Calculated properties

Task: estimate the RPBE ΔSCF on r2SCAN+rVV10 geometries result for a surface Ti atom (bonded to 5 N, and to O of the adsorbate; level with the adsorbate-free surface's top heavy atom; one of 2 alike) beside reacted EtCOOH (split into C3H5O2 (on Ti) and H (on Ti)) on pristine TiN(100) (coverage 0.86 per nm²) (remark: its lab check passed, but had no case like this; other products may be lower).
Answer: ΔEB(Ti 2p3/2) relative to the substrate line 0.34 eV

Q: What does RPBE ΔSCF on r2SCAN+rVV10 geometries give for a surface Ti atom (bonded to H and 7 Si, and to C and Ga of the adsorbate; level with the adsorbate-free surface's top heavy atom) beside reacted GaMe3 (split into C2H6Ga (on Si and Ti) and CH3 (on Si and Ti)) on bare TiSi₂ (001) substrate (C54 phase) (coverage 0.64 per nm²) (remark: its lab check passed, but had no case like this; the thin slab distorts; the surface is metastable, as it has a lower form; other products may be lower)?
A: The ΔEB(Ti 2p3/2) relative to the substrate line is 0.45 eV.